First-principles data

When the recoil ejection of F from the surface of rearranged form of fluorinated wurtzite ZnO(10-10), with F (kick along the outward normal to the F atom, which has 3 F-Zn bonds to the surface and lies 1.93 Å below the highest atom, 1.34 nm² cell at 0 K, one trajectory after a recoil of 7.238 eV) is calculated with r²SCAN molecular dynamics, the atomic-sphere-projected spin magnetic moment of the fluorine at 64.09 fs into the trajectory is 0.52 μB and the atomic-sphere-projected spin magnetic moment of the fluorine at 81.53 fs into the trajectory is 0.59 μB.
When the recoil ejection of F from the surface of initially bare cubic TaN(100), then modified (N replaced by 3 F: 5.2 per nm²) (kick along the outward normal to the F atom, which has 2 F-Ta bonds to the surface and is outermost, 0.77 nm² cell at 0 K, one trajectory after a recoil of 6.396 eV) is calculated with r²SCAN molecular dynamics (remark: the fragment may still share charge with the slab where its flight was stopped), the atomic-sphere-projected spin magnetic moment of the fluorine at 6.85 fs into the trajectory is 0.00 μB, the atomic-sphere-projected spin magnetic moment of the fluorine at 14.51 fs into the trajectory is 0.00 μB, the atomic-sphere-projected spin magnetic moment of the fluorine at 21.83 fs into the trajectory is 0.00 μB, the atomic-sphere-projected spin magnetic moment of the fluorine at 31.92 fs into the trajectory is 0.00 μB, the atomic-sphere-projected spin magnetic moment of the fluorine at 43.36 fs into the trajectory is 0.31 μB and the atomic-sphere-projected spin magnetic moment of the fluorine at 53.7 fs into the trajectory is 0.38 μB.